Relaxed structures from a DFT study of the Ga vacancy at the P core of the 30° Shockley partial in GaP (F-43m)

They can include metastable forms and reference structures, such as a clean host or a free molecule. Learned potentials proposed many of the starting structures, and made any amorphous part.

The defect in the dipole's cell (Ga287P288, charge -3), relaxed in r2SCAN:
575
Lattice="20.6184 -18.908 0.9328 19.5518 18.908 -0.8187 0 0 15.4207" pbc="T T T"
P 12.012 9.041 -0.342
Ga 27.62 9.85 -0.278
P 16.531 5.897 -0.175
Ga 25.439 6.681 -0.198
P 18.737 9.032 -0.157
P 25.411 9.034 -0.202
Ga 14.254 9.821 -0.223
Ga 20.964 9.818 -0.151
P 14.284 12.189 -0.198
P 21.066 2.744 -0.067
Ga 16.583 3.538 -0.112
Ga 23.282 3.534 -0.092
P 23.222 5.891 -0.145
Ga 18.759 6.675 -0.144
P 20.968 12.171 -0.118
Ga 16.528 12.971 -0.125
Ga 23.19 12.969 -0.143
P 23.212 15.308 -0.076
Ga 14.619 0.397 0.032
Ga 21.172 0.385 0.043
P 16.594 15.331 -0.043
Ga 18.842 16.133 -0.016
P 12.482 -0.432 0.107
Ga 25.824 -2.746 0.23
Ga 12.464 -2.79 0.258
P 28.166 -6.673 0.39
Ga 10.307 -6.029 0.439
P 10.326 -3.727 0.447
P 30.424 -3.447 0.388
Ga 30.405 -5.837 0.481
P 8.066 -6.727 0.571
Ga 5.851 -2.722 0.654
Ga 32.694 -2.701 0.826
Ga 3.893 0.342 0.927
P 6.032 -0.442 0.964
P 39.646 -0.409 1.065
Ga 37.45 0.393 1.121
P 32.867 -0.354 1.228
P 4.111 2.722 1.186
Ga 6.426 3.414 1.386
Ga 33.167 3.605 1.441
P 6.403 5.839 1.355
P 9.095 -0.482 1.498
P 33.202 5.955 1.474
Ga 8.634 6.644 1.517
P 30.953 2.888 1.607
Ga 28.759 6.739 1.608
P 28.742 9.081 1.627
Ga 10.889 9.857 1.561
P 10.967 2.687 1.653
Ga 13.171 3.519 1.733
P 13.158 5.892 1.661
P 26.559 5.905 1.721
Ga 15.389 6.675 1.737
P 15.384 9.041 1.717
Ga 24.302 9.831 1.735
P 17.717 2.748 1.84
P 24.404 2.749 1.838
Ga 19.938 3.532 1.849
Ga 26.613 3.545 1.775
P 19.882 5.89 1.792
Ga 22.106 6.678 1.783
P 22.081 9.034 1.772
Ga 17.619 9.823 1.768
P 17.638 12.184 1.803
P 24.302 12.18 1.764
Ga 19.871 12.976 1.821
P 28.885 -0.389 1.881
Ga 11.216 0.315 1.931
Ga 24.53 0.39 1.936
P 19.926 15.332 1.902
Ga 22.163 16.143 1.885
P 15.639 -0.395 2.024
P 22.319 -0.403 1.971
Ga 17.845 0.391 1.987
P 18.019 -16.144 2.124
Ga 20.255 -15.358 2.1
P 20.229 -3.545 2.104
Ga 15.757 -2.753 2.124
Ga 22.452 -2.761 2.109
P 20.307 -12.99 2.171
Ga 15.869 -12.182 2.222
Ga 22.549 -12.216 2.192
P 15.869 -9.825 2.241
P 22.556 -9.845 2.209
Ga 18.091 -9.046 2.204
P 18.065 -6.686 2.183
P 24.778 -6.693 2.223
Ga 20.289 -5.905 2.172
P 13.556 -3.551 2.206
P 26.971 -3.535 2.199
Ga 9.14 -2.735 2.243
Ga 29.203 -2.709 2.239
Ga 30.94 0.63 2.239
Ga 24.794 -9.062 2.256
Ga 13.6 -5.906 2.253
Ga 27.014 -5.9 2.291
P 29.279 -9.869 2.396
Ga 11.415 -9.058 2.366
P 11.396 -6.714 2.387
P 31.532 -6.665 2.443
Ga 6.959 -5.893 2.509
P 6.951 -3.567 2.554
Ga 33.784 -5.91 2.652
P 33.839 -3.546 2.735
Ga 36.108 -2.776 2.826
P 2.763 -0.408 2.866
Ga 0.578 0.389 2.916
P 36.338 -0.417 3.029
Ga 34.148 0.363 3.125
P 7.535 2.539 3.273
P 34.252 2.755 3.325
Ga 32.099 6.728 3.421
Ga 9.67 3.453 3.473
Ga 29.887 3.7 3.546
P 9.793 5.856 3.466
P 29.859 6.022 3.536
P 12.022 9.058 3.514
Ga 12.007 6.676 3.561
Ga 14.258 9.836 3.633
Ga 27.632 9.855 3.571
P 14.336 2.745 3.7
P 27.726 2.76 3.695
Ga 16.568 3.526 3.747
P 16.523 5.889 3.681
P 23.229 5.894 3.707
Ga 18.753 6.673 3.712
Ga 25.446 6.692 3.654
P 18.739 9.033 3.698
P 25.417 9.045 3.65
Ga 20.968 9.826 3.703
P 14.281 12.203 3.66
P 20.983 12.183 3.736
Ga 16.524 12.977 3.733
Ga 23.21 12.993 3.705
Ga 27.8 0.377 3.824
P 21.071 2.746 3.785
Ga 23.285 3.535 3.76
P 16.579 15.337 3.823
P 23.27 15.341 3.78
Ga 18.824 16.135 3.841
P 18.998 -0.401 3.906
P 25.603 -0.403 3.902
Ga 14.432 0.391 3.914
Ga 21.202 0.388 3.889
P 21.352 -16.146 4.019
Ga 23.617 -15.383 4.039
P 16.894 -3.547 4.047
Ga 19.105 -2.759 4.022
P 12.198 -0.41 4.002
Ga 16.913 -15.352 4.067
P 16.968 -12.985 4.133
P 23.659 -13.002 4.117
Ga 19.196 -12.202 4.104
P 19.203 -9.836 4.128
Ga 21.435 -9.057 4.131
P 21.412 -6.692 4.109
Ga 16.948 -5.904 4.111
Ga 23.643 -5.912 4.135
P 23.585 -3.55 4.06
Ga 12.404 -2.756 4.119
Ga 25.814 -2.755 4.092
Ga 25.909 -12.221 4.183
P 25.92 -9.84 4.196
Ga 14.758 -9.045 4.179
P 14.734 -6.693 4.164
P 28.171 -6.666 4.245
P 30.439 -3.442 4.238
P 12.546 -9.839 4.259
Ga 28.162 -9.051 4.296
Ga 10.242 -5.855 4.291
Ga 30.411 -5.833 4.333
P 10.182 -3.472 4.27
P 8.055 -6.707 4.415
Ga 5.926 -2.642 4.538
P 6.221 -0.318 4.517
Ga 32.732 -2.731 4.668
Ga 31.009 0.626 4.72
Ga 4.023 0.361 4.776
P 39.587 -0.405 4.931
Ga 37.392 0.396 5.001
P 4.126 2.756 5.026
Ga 6.417 3.547 5.033
P 33.058 -0.41 5.073
P 6.395 5.92 5.201
Ga 33.189 3.61 5.275
P 33.211 5.957 5.328
Ga 8.643 6.663 5.347
P 30.99 2.872 5.423
Ga 10.893 9.865 5.414
P 10.927 2.685 5.494
P 13.147 5.877 5.518
Ga 28.755 6.745 5.486
P 28.741 9.086 5.487
Ga 13.163 3.5 5.596
Ga 26.605 3.548 5.611
P 19.884 5.889 5.645
P 26.555 5.908 5.576
Ga 15.382 6.666 5.593
Ga 22.106 6.675 5.634
P 15.381 9.034 5.57
P 22.079 9.031 5.626
Ga 17.617 9.818 5.622
Ga 24.3 9.821 5.589
P 24.291 12.17 5.621
P 29.063 -0.339 5.726
P 17.722 2.747 5.689
P 24.397 2.749 5.694
Ga 19.943 3.53 5.701
P 17.64 12.18 5.655
Ga 19.873 12.975 5.669
P 19.926 15.333 5.748
Ga 22.16 16.149 5.712
P 15.657 -0.403 5.812
P 22.298 -0.406 5.841
Ga 17.859 0.39 5.804
Ga 24.5 0.389 5.815
Ga 20.242 -15.354 5.95
P 18.005 -16.142 5.982
P 20.302 -12.987 6.025
Ga 22.544 -12.207 6.036
P 18.065 -6.687 6.042
Ga 20.289 -5.907 6.03
P 13.562 -3.563 6.022
P 20.227 -3.547 5.964
Ga 15.763 -2.76 5.96
Ga 22.449 -2.763 5.967
Ga 11.133 0.373 6.013
Ga 15.875 -12.18 6.074
P 15.872 -9.824 6.099
P 22.556 -9.837 6.063
Ga 24.795 -9.054 6.11
Ga 18.094 -9.046 6.06
P 24.785 -6.684 6.079
Ga 13.607 -5.917 6.09
Ga 27.024 -5.886 6.145
P 26.993 -3.517 6.051
Ga 29.232 -2.676 6.087
Ga 11.416 -9.061 6.182
P 11.397 -6.716 6.165
P 29.283 -9.856 6.252
P 31.531 -6.659 6.301
Ga 9.143 -2.862 6.342
Ga 6.95 -5.938 6.364
P 6.935 -3.602 6.428
Ga 33.781 -5.905 6.517
P 33.827 -3.54 6.614
Ga 6.986 0.371 6.617
Ga 36.091 -2.763 6.693
P 2.749 -0.393 6.656
Ga 0.564 0.399 6.736
P 36.269 -0.399 6.925
P 9.111 -0.577 7.043
Ga 34.062 0.422 7.047
P 7.447 2.717 7.039
P 34.239 2.787 7.192
Ga 9.727 3.439 7.344
P 9.76 5.839 7.32
Ga 32.092 6.731 7.272
Ga 29.894 3.595 7.38
P 29.875 5.952 7.38
Ga 11.996 6.658 7.415
P 12.012 9.044 7.368
Ga 27.621 9.841 7.427
P 27.709 2.775 7.54
P 16.53 5.896 7.535
Ga 25.44 6.679 7.511
P 25.411 9.032 7.506
Ga 14.254 9.822 7.486
P 14.284 12.19 7.512
Ga 27.876 0.422 7.617
P 14.366 2.742 7.552
P 21.067 2.743 7.641
Ga 16.585 3.536 7.598
Ga 23.283 3.533 7.617
P 23.222 5.89 7.564
Ga 18.759 6.676 7.566
P 18.739 9.035 7.554
Ga 20.967 9.821 7.558
P 20.971 12.178 7.592
Ga 16.528 12.972 7.584
Ga 23.195 12.971 7.561
P 23.213 15.324 7.633
P 25.663 -0.392 7.728
Ga 14.605 0.393 7.747
P 16.591 15.332 7.669
Ga 18.837 16.135 7.692
P 12.451 -0.441 7.819
P 18.961 -0.401 7.765
Ga 21.173 0.384 7.751
P 21.349 -16.139 7.866
Ga 23.608 -15.357 7.862
Ga 16.912 -15.347 7.928
P 16.879 -3.544 7.901
P 23.594 -3.544 7.913
Ga 19.094 -2.759 7.876
Ga 25.825 -2.746 7.94
P 16.967 -12.982 7.991
P 23.651 -12.986 7.969
Ga 19.196 -12.201 7.96
Ga 25.897 -12.204 8.04
P 19.206 -9.836 7.984
Ga 21.437 -9.056 7.987
Ga 14.749 -9.047 8.034
P 14.722 -6.69 8.019
P 21.417 -6.691 7.964
Ga 16.939 -5.903 7.966
Ga 23.648 -5.907 7.99
Ga 12.479 -2.803 7.968
P 12.527 -9.822 8.109
P 25.915 -9.83 8.059
P 28.167 -6.666 8.103
Ga 10.312 -6.047 8.143
P 10.334 -3.737 8.134
P 30.424 -3.445 8.099
Ga 28.16 -9.049 8.153
Ga 30.406 -5.834 8.192
P 8.066 -6.732 8.267
Ga 5.871 -2.778 8.384
Ga 32.694 -2.699 8.536
P 5.907 -0.41 8.552
Ga 3.757 0.408 8.644
P 39.632 -0.405 8.778
Ga 37.438 0.395 8.834
P 32.866 -0.352 8.937
P 4.063 2.765 8.882
Ga 6.344 3.523 8.948
P 6.384 5.897 9.052
Ga 33.168 3.605 9.15
P 33.203 5.955 9.183
Ga 8.638 6.65 9.215
P 9.198 -0.599 9.309
P 10.978 2.693 9.338
P 30.953 2.889 9.318
Ga 28.76 6.733 9.316
P 28.744 9.075 9.332
Ga 10.89 9.855 9.27
Ga 13.2 3.521 9.443
P 13.156 5.889 9.369
P 26.56 5.903 9.43
Ga 15.391 6.673 9.448
P 15.383 9.038 9.427
Ga 24.302 9.819 9.443
P 17.721 2.747 9.548
P 24.404 2.748 9.548
Ga 26.613 3.543 9.484
P 19.883 5.889 9.501
Ga 22.106 6.675 9.492
P 22.08 9.031 9.482
Ga 17.618 9.821 9.479
P 17.636 12.182 9.514
P 24.296 12.171 9.472
Ga 19.87 12.973 9.531
P 28.884 -0.389 9.592
Ga 24.531 0.389 9.645
Ga 19.942 3.53 9.558
P 19.919 15.331 9.612
Ga 22.154 16.132 9.594
P 15.647 -0.401 9.726
P 22.321 -0.404 9.679
Ga 11.292 0.365 9.683
Ga 17.853 0.39 9.692
P 18.014 -16.142 9.835
Ga 20.247 -15.351 9.806
P 20.23 -3.546 9.813
Ga 15.77 -2.759 9.831
Ga 22.453 -2.762 9.819
P 20.302 -12.986 9.883
Ga 15.87 -12.183 9.931
Ga 22.54 -12.208 9.898
P 22.553 -9.839 9.923
Ga 18.092 -9.047 9.913
P 18.066 -6.688 9.893
P 24.776 -6.688 9.939
Ga 20.29 -5.907 9.882
P 13.569 -3.563 9.911
P 26.97 -3.534 9.911
P 15.869 -9.827 9.951
Ga 24.789 -9.054 9.973
Ga 13.61 -5.919 9.96
Ga 27.013 -5.898 10.004
Ga 9.186 -2.887 9.993
Ga 29.203 -2.708 9.95
Ga 30.938 0.63 9.95
P 29.277 -9.868 10.108
Ga 11.421 -9.073 10.069
P 11.406 -6.73 10.087
P 31.53 -6.667 10.154
Ga 6.962 -5.952 10.214
P 6.971 -3.609 10.261
Ga 33.782 -5.912 10.362
P 33.835 -3.548 10.445
Ga 7.197 0.378 10.36
Ga 36.103 -2.777 10.537
P 2.727 -0.41 10.583
Ga 0.536 0.396 10.636
P 36.329 -0.417 10.742
Ga 34.142 0.364 10.837
P 7.498 2.7 10.881
P 34.25 2.756 11.037
Ga 32.099 6.725 11.132
Ga 9.777 3.426 11.204
P 9.771 5.827 11.176
P 29.858 6.022 11.247
P 12.011 9.04 11.224
Ga 29.886 3.7 11.257
Ga 12.004 6.654 11.275
Ga 14.252 9.825 11.344
Ga 27.635 9.838 11.279
P 14.348 2.741 11.412
P 27.726 2.76 11.406
P 16.525 5.888 11.391
P 23.229 5.892 11.417
Ga 18.755 6.672 11.422
Ga 25.446 6.687 11.364
P 18.739 9.033 11.408
P 25.417 9.04 11.36
Ga 20.969 9.822 11.414
P 14.275 12.194 11.37
P 20.981 12.181 11.447
Ga 16.519 12.971 11.444
Ga 23.21 12.975 11.42
Ga 27.798 0.377 11.535
P 21.073 2.745 11.495
Ga 16.579 3.526 11.457
Ga 23.286 3.534 11.47
P 16.573 15.332 11.532
P 23.259 15.331 11.489
P 19.004 -0.402 11.611
P 25.602 -0.403 11.613
Ga 14.469 0.386 11.625
Ga 21.206 0.387 11.597
Ga 18.816 16.131 11.554
P 21.339 -16.142 11.732
Ga 19.108 -2.76 11.731
P 12.241 -0.422 11.718
Ga 16.911 -15.35 11.78
Ga 23.592 -15.36 11.755
P 16.966 -12.984 11.845
P 23.647 -12.991 11.832
Ga 19.194 -12.201 11.818
P 19.201 -9.836 11.841
Ga 21.433 -9.057 11.846
P 21.41 -6.692 11.822
Ga 16.95 -5.906 11.821
P 16.897 -3.549 11.758
P 23.584 -3.549 11.772
Ga 12.435 -2.775 11.828
Ga 25.813 -2.754 11.804
Ga 25.896 -12.22 11.908
P 25.917 -9.842 11.913
Ga 14.759 -9.049 11.89
P 14.737 -6.696 11.876
Ga 23.642 -5.91 11.851
P 30.438 -3.444 11.95
P 12.546 -9.842 11.97
Ga 28.16 -9.055 12.012
P 28.169 -6.67 11.957
Ga 10.264 -5.906 12.004
Ga 30.41 -5.835 12.045
P 10.226 -3.53 12.002
P 8.064 -6.727 12.125
Ga 5.945 -2.787 12.247
Ga 32.73 -2.732 12.38
P 6.187 -0.431 12.357
Ga 31.007 0.627 12.432
Ga 3.949 0.372 12.48
P 39.572 -0.409 12.649
Ga 37.38 0.396 12.714
P 4.102 2.743 12.735
P 33.055 -0.41 12.785
Ga 6.374 3.491 12.841
P 6.399 5.875 12.903
Ga 33.188 3.611 12.987
P 33.209 5.959 13.042
P 30.988 2.873 13.135
Ga 8.645 6.642 13.077
Ga 10.889 9.855 13.127
P 10.944 2.667 13.221
P 13.146 5.873 13.231
Ga 28.754 6.745 13.199
P 28.741 9.085 13.202
Ga 13.179 3.498 13.31
Ga 26.604 3.549 13.322
P 26.555 5.908 13.287
Ga 15.383 6.665 13.304
Ga 22.107 6.673 13.345
P 15.379 9.032 13.28
P 22.078 9.028 13.337
Ga 17.616 9.816 13.333
Ga 24.3 9.815 13.3
P 24.292 12.162 13.335
P 29.061 -0.339 13.437
P 17.726 2.748 13.402
P 24.397 2.749 13.405
Ga 19.945 3.531 13.412
P 19.884 5.889 13.355
P 17.638 12.177 13.364
Ga 19.872 12.971 13.384
Ga 22.159 16.138 13.44
P 15.678 -0.403 13.524
Ga 17.873 0.391 13.512
Ga 24.499 0.39 13.527
P 19.924 15.328 13.454
P 22.297 -0.404 13.553
P 18.004 -16.142 13.695
Ga 20.242 -15.353 13.674
P 20.3 -12.987 13.74
Ga 20.287 -5.906 13.742
P 13.569 -3.565 13.742
P 20.226 -3.546 13.677
Ga 15.768 -2.761 13.673
Ga 22.447 -2.761 13.68
Ga 11.163 0.339 13.714
Ga 15.873 -12.179 13.788
Ga 22.541 -12.209 13.765
P 15.869 -9.823 13.813
P 22.555 -9.84 13.778
Ga 24.796 -9.061 13.831
Ga 18.092 -9.045 13.773
P 18.063 -6.685 13.756
P 24.785 -6.689 13.792
Ga 13.61 -5.918 13.803
P 26.992 -3.518 13.762
Ga 29.231 -2.677 13.798
Ga 11.418 -9.069 13.898
P 11.404 -6.727 13.891
Ga 27.023 -5.888 13.857
P 29.279 -9.874 13.962
P 31.528 -6.667 14.011
Ga 9.165 -2.89 14.046
Ga 6.957 -5.962 14.08
Ga 33.778 -5.91 14.228
P 6.956 -3.637 14.155
P 33.825 -3.545 14.324
Ga 36.089 -2.766 14.405
P 2.764 -0.409 14.378
Ga 0.577 0.393 14.44
Ga 7.056 0.333 14.468
P 36.266 -0.402 14.639
P 9.189 -0.619 14.688
Ga 34.061 0.421 14.759
P 7.466 2.685 14.786
P 34.239 2.787 14.903
P 9.763 5.827 15.04
Ga 32.09 6.734 14.987
Ga 9.746 3.42 15.088
Ga 29.893 3.597 15.092
P 29.874 5.954 15.094
Ga 11.995 6.655 15.133
Ga 27.875 0.423 15.329
P 14.366 2.745 15.269
P 27.708 2.776 15.251
P 25.662 -0.392 15.439
P 18.96 -0.398 15.48
P 21.36 -16.147 15.58
Ga 23.625 -15.381 15.627
Ga 16.911 -15.347 15.642
P 16.877 -3.541 15.618
P 23.593 -3.544 15.623
Ga 19.092 -2.756 15.59
P 16.966 -12.982 15.703
P 23.66 -13.005 15.683
Ga 19.195 -12.201 15.676
P 19.205 -9.836 15.696
Ga 21.436 -9.056 15.701
Ga 14.747 -9.042 15.748
P 14.719 -6.686 15.736
P 21.416 -6.691 15.675
Ga 16.936 -5.9 15.68
Ga 23.647 -5.907 15.701
Ga 25.916 -12.248 15.778
P 25.922 -9.86 15.767
P 12.525 -9.82 15.828
Ga 28.159 -9.059 15.866
